Simulation summary

LAK on r2SCAN geometries run on amorphous InGaZnO_x (In/Ga/Zn molar ratio 3/2/1), defectless (remark: such values missed their lab check; a learned potential made the glass) finished: mean size of the quadrupole coupling C_Q of ⁶⁷Zn (highest of 8 quenched samples) = 22.1 MHz, scatter (1σ) of the mean size of the quadrupole coupling C_Q of ⁶⁷Zn (over 8 quenched samples) = 0.6 MHz, mean size of the quadrupole coupling C_Q of ⁷¹Ga (mean over 8 quenched samples) = 16.2 MHz, mean size of the quadrupole coupling C_Q of ⁷¹Ga (lowest of 8 quenched samples) = 14.5 MHz, mean size of the quadrupole coupling C_Q of ⁷¹Ga (highest of 8 quenched samples) = 18.0 MHz, scatter (1σ) of the mean size of the quadrupole coupling C_Q of ⁷¹Ga (over 8 quenched samples) = 1.2 MHz
HSE06 on r2SCAN geometries run on amorphous indium zinc oxide with an atomic In:Zn ratio of 1:1, defectless (remark: such values missed their lab check; a learned potential made the glass) finished: mean size of the quadrupole coupling C_Q of ⁶⁷Zn (highest of 7 quenched samples) = 23.2 MHz, scatter (1σ) of the mean size of the quadrupole coupling C_Q of ⁶⁷Zn (over 7 quenched samples) = 1.4 MHz
r2SCAN with semicore states run on amorphous InGaZnO_x (In/Ga/Zn molar ratio 2/3/1), 12 Zn atoms, sample 3, generated by quenching, no defect introduced (remark: such values missed their lab check; a learned potential made the glass) finished: mean size of the quadrupole coupling C_Q of ⁶⁷Zn (over all) = 23.5 MHz, mean size of the quadrupole coupling C_Q of ⁶⁷Zn (over the 6 bonded to 4 O) = 22.7 MHz, mean size of the quadrupole coupling C_Q of ⁶⁷Zn (over the 5 bonded to 5 O) = 19.1 MHz
LAK on r2SCAN geometries run on amorphous indium zinc oxide with an atomic In:Zn ratio of 1:3, 54 Zn atoms, sample 5, generated by quenching, no defect introduced (remark: such values missed their lab check; a learned potential made the glass) finished: mean size of the quadrupole coupling C_Q of ⁶⁷Zn (over all) = 20.9 MHz, mean size of the quadrupole coupling C_Q of ⁶⁷Zn (over the 49 bonded to 4 O) = 21.7 MHz, mean size of the quadrupole coupling C_Q of ⁶⁷Zn (over the 4 bonded to 5 O) = 13.9 MHz
LAK on r2SCAN geometries run on amorphous indium zinc oxide with an atomic In:Zn ratio of 2:1, 24 Zn atoms, sample 7, generated by quenching, no defect introduced (remark: such values missed their lab check; a learned potential made the glass) finished: mean size of the quadrupole coupling C_Q of ⁶⁷Zn (over all) = 20.3 MHz, mean size of the quadrupole coupling C_Q of ⁶⁷Zn (over the 15 bonded to 4 O) = 22.3 MHz, mean size of the quadrupole coupling C_Q of ⁶⁷Zn (over the 9 bonded to 5 O) = 16.9 MHz
r2SCAN with semicore states run on amorphous InGaZnO_x (In/Ga/Zn molar ratio 3/1/1), 14 Zn atoms, sample 8, generated by quenching, no defect introduced (remark: such values missed their lab check; a learned potential made the glass) finished: mean size of the quadrupole coupling C_Q of ⁶⁷Zn (over all) = 23.1 MHz, mean size of the quadrupole coupling C_Q of ⁶⁷Zn (over the 9 bonded to 4 O) = 23.4 MHz, mean size of the quadrupole coupling C_Q of ⁶⁷Zn (over the 3 bonded to 5 O) = 14.5 MHz